First-principles data

carbon substituting for oxygen near the interface of amorphous Al2O3 on amorphous InGaZn4O7, 0.3 Å into the a-Al2O3 from interface 1 by HSE06 (remark: one site in one model; a metastable level; includes a wider rearrangement of the stack; this method missed its lab check) => Fermi level above the amorphous InGaZn4O7 VBM at which charge states +4 and +3 have equal formation energy 2.13 eV, Fermi level above the amorphous InGaZn4O7 VBM at which charge states +3 and +2 have equal formation energy 1.93 eV, Fermi level above the amorphous InGaZn4O7 VBM at which charge states -1 and -2 have equal formation energy 2.45 eV
carbon interstitial close to the amorphous HfO2/amorphous InGaZn4O7 interface, 0.4 Å inward from interface 2 in amorphous HfO2, bonded to 3 O at q = +4 and to 2 O + 1 Zn at q = +2 by TASK (remark: one site in one model; one charge is only metastable; not converged with the cell's size; its depth differs with its charge; the same calculation in HSE06 missed its lab check) => Fermi level above the amorphous InGaZn4O7 VBM at which charge states +4 and +3 have equal formation energy 3.61 eV, Fermi level above the amorphous InGaZn4O7 VBM at which charge states +4 and +2 have equal formation energy 2.34 eV